Computed values

DFT (r2SCAN) run on hexagonal Sc2Hf2Al3 (P6/mmm) (remark: doubtful: it includes the strain energy of another functional's geometry) finished: ΔEf = -0.39 eV per atom
DFT (PBEsol) run on Sr3AlN3 (P63/m) finished: ΔEf = -0.91 eV per atom
DFT (PBE) run on trigonal ordered CdS0.5Se0.5 (P3m1) finished: ΔEf = -0.62 eV per atom
rev-vdW-DF2 run on WVSe2Te2 (P-6m2) finished: ΔEf = -0.39 eV per atom
DFT (PBE) run on cubic RuMn (Pm-3m) finished: ΔEf = 0.02 eV per atom
DFT (PBE) run on orthorhombic Si5C3Ge2 (Imm2) finished: ΔEf = 0.13 eV per atom
DFT (PBE) run on tetragonal Ag2PbGeSe4 (I-4) finished: ΔEf = -0.24 eV per atom
DFT (PBEsol) run on defect chalcopyrite CdIn2Te4 (I-4) finished: ΔEf = -0.32 eV per atom
rev-vdW-DF2 run on monoclinic FePSe3 (C2/m) finished: ΔEf = -0.16 eV per atom
MACE-MPA-0 (machine-learned potential) run on Fe3Rh2Co3Ga2 (P4mm) finished: ΔEf = -0.25 eV per atom
DFT (PBE) run on Sr2CoIn3 (P63/mmc) finished: ΔEf = -0.20 eV per atom
PBE+U run on cubic Pt2MnO4 (Fd-3m) finished: ΔEf = -0.90 eV per atom